| compound | symmetry | system | theory | remark | result |
|---|---|---|---|---|---|
| wurtzite GaN | P63mc | In on Ga's site next to a vacancy of N, net spin 1 μB at charge +2 and 0 μB at charge +1 | DD-r2SCAN | such values missed their lab check | relaxation energy (charge +2, from the geometry of charge +1) 0.69 eV; Huang Rhys factor (charge +2, from the geometry of charge +1) 29; effective phonon energy (charge +2, along the +2/+1 configuration coordinate) 20 meV; relaxation energy (charge +1, from the geometry of charge +2) 0.84 eV; Huang Rhys factor (charge +1, from the geometry of charge +2) 31; effective phonon energy (charge +1, along the +2/+1 configuration coordinate) 24 meV |
| Cu | No. 225 | complex of an interstitial B atom and a substitutional P_Cu defect, periodic simulation cell of 108 sites | DFT-r2SCAN | - | B-P distance (in the most stable configuration found) 1.86 Å |
| α-AlF3(01-12) with an added AlF3 monomer | - | reaction Al(Me2amd)2* + F* → AlF(Me2amd)2(g) (Me2amd = N,N'-dimethylacetamidinate) at the added Al atom (originally bonded to 5 F), in-plane supercell area: 1.92 nm2 | rev-vdW-DF2//r2SCAN+rVV10 | not checked against measurements; a state may be metastable | desorption energy of the etch product 3.24 eV |
| loss of one Cl atom from adsorbed SiClF to the surface, forming SiF* and Cl*, on Si-terminated Mo5Si3(110) | - | - | RPBE//rev-vdW-DF2 | not checked against measurements | reaction energy (each species adsorbed separately) -0.08 eV |
| Cl on O's site in amorphous In-Ga-Zn oxide (In:Ga:Zn = 2:1:1) | - | at an O site originally bonded to In at 2.10 Å, In at 2.17 Å, In at 2.19 Å, In at 2.38 Å, Fermi level at the conduction band minimum, against ½Cl2 and ½O2 | DFT-r2SCAN | a learned potential made the glass; not checked against measurements; one site in one model; in a larger cell the conduction band may take its electrons | formation energy (charge -1) 2.26 eV |
| amorphous Al2O3 with no terminating surface groups | - | reaction Hf(NMe2)4 → Hf(NMe2)3* + NMe2* (Hf(NMe2)4 = tetrakis(dimethylamido)hafnium) at a full inhibitor layer of (dimethylamino)trimethylsilane (bound by SiMe3(NMe2) → SiC4H12N* + CH3*; 0.9 per nm²), 1.11 nm² periodic slab model | optB88-vdW//r2SCAN+rVV10 | not checked against measurements; an unconfirmed saddle; one patch of a glass that a learned potential made | transition-state energy (relative to the separated reactants) 0.14 eV; activation barrier (from the adsorbed state) 1.55 eV |
| Sr in place of Hf at the 180° domain wall on (010) in polar orthorhombic (Pca21) HfO2 | - | with the tetragonal pattern kept and the polar layers in register, charge -2, defect at (0, 0, 0) of the non-polar parent's cell, one defect per 53 Å² of wall | r2SCAN+rVV10 | not checked against measurements; the wall slides freely from some places; uncorrected for its images' field, which can attract the wall | binding energy to the wall (positive if they attract) 0.201 eV |
| Mo(110) with 3.6 F per nm² on its terrace | - | etch step *MoO2F + *F → MoO2F2(g) (the Mo is an adatom, and takes F from the terrace), 1.12 nm² cell | rev-vdW-DF2//r2SCAN+rVV10 | not checked against measurements; the initial surface has a lower form | reaction energy (to the separated products) 4.00 eV; reaction energy (to the adsorbed products, before desorption) 0.18 eV; reaction energy (to the adsorbed product in its lowest form found) -0.07 eV |